Simulation summary

HSE predicts that rhombohedral In3Au3Sb(0001) (R-3, rhombohedral) (11.2 Å thick) has an electron work function of 4.2 eV.
WC predicts that orthorhombic Ga2CuBa(001) (Cmcm, orthorhombic) (14.2 Å thick) has a calculated bandgap of 0.0 eV.
DFT-LDA predicts that trigonal MoTiW2S8 (P3m1, trigonal) has a DOS near EF (about ±0.4 eV) of 0.145 states/eV per atom.
DFT-LDA predicts that the (100) surface of YSc2N3 (P21/m) (11.3 Å film) has a valence band maximum below the vacuum level of 3.4 eV.
HSEsol predicts that the (100) surface of InGaSSe (Pmn21) (11.7 Å film) (remark: doubtful: it includes the strain energy of another functional's geometry) has a surface energy of 0.6 J/m2.
r2SCAN+SOC predicts that the (10-10) surface of Ti2TaZn6 (P6/mmm) (18.9 Å film) has a DOS near EF (about ±0.2 eV) of 0.812 states/eV per atom.
GGA-PBEsol gives a neutral Na interstitial in tetragonal UNa4O5 (I4/m, tetragonal) (40-atom supercell, elemental reference states) an E_f of 0.9 eV.
GGA-PBEsol predicts that a substitutional Sn impurity at the Bi site in rhombohedral Bi2AuPd3Sb6 (R-3, rhombohedral) (on 1 of 8 sublattice sites) has a substitution energy of -0.2 eV.
r²SCAN predicts that a substitutional Cd impurity at the In site (site 2 of 2) in tetragonal ordered In0.375Ga0.625Sb (P-4m2, tetragonal) (on 1 of 6 sublattice sites) has a unit cell dimension a of 8.857 angstrom, a cell length c of 6.317 angstrom, an average nearest-neighbor distance at the 4-coordinate dopant site of 2.768 angstrom and a volume change per atom of -0.406 %.
HSE predicts that tetragonal WTi2Si2 (P4/mbm, tetragonal) has a calculated bandgap of 0.0 eV.
MACE-MPA-0 (machine-learned potential) gives rhombohedral Ni2Co3Fe3 (R-3m, rhombohedral) a second-order elastic constant C44 of 39.74 GPa and a ν_VRH of 0.373.
GGA-PBEsol gives Ta3W4Mo (R3) a DOS near EF (about ±0.4 eV) of 0.753 states/eV per atom.